DFT results

Neutral bismuth on the arsenic site (5-fold site) in BiAg₄Ba₂As₃ (P4̄m2) (vs. pure elements, 30 atoms/cell) was studied in r2SCAN, where its E_f equals 0.58 eV. The neutral lanthanum vacancy (12-fold site) in Sn₃Ag₂La₂ (P2₁/m) (vs. pure elements, 28 atoms/cell) was studied in PBEsol, where its E_f equals 3.45 eV. The neutral tellurium vacancy (site 3 of 3) in Ga₈Te₃Se₄S (Pm) (vs. pure elements, 32 atoms/cell) was studied in HSE06+D3(BJ) (remark: doubtful: it includes the strain energy of another functional's geometry), where its E_f equals 3.00 eV. The neutral gallium vacancy (site 5 of 6) in Ga₆P₃As₂Sb (Cm) (vs. pure elements, 36 atoms/cell) was studied in mBEEF (remark: doubtful: it includes the strain energy of another functional's geometry), where its E_f equals 3.29 eV. The neutral barium vacancy in AgBaO₂ (P4/mmm) (vs. pure elements, 32 atoms/cell) was studied in mBEEF (remark: doubtful: it includes the strain energy of another functional's geometry), where its E_f equals 7.47 eV. The neutral aluminum vacancy in AlZnTi₂ (P4/mmm) (vs. pure elements, 32 atoms/cell) was studied in OFR2 (remark: doubtful: it includes the strain energy of another functional's geometry), where its E_f equals 3.03 eV. A neutral Sc vacancy in LaScNi2Ga2 (P-3m1) (24-atom cell, from the pure elements) was studied in r2SCAN, where its E_f equals 2.87 eV. Within HSE06, the neutral barium vacancy in Cu₄BaSe₃ (Cmcm) (vs. pure elements, 32 atoms/cell) (remark: doubtful: it includes the strain energy of another functional's geometry) is found to have an E_f of 5.35 eV.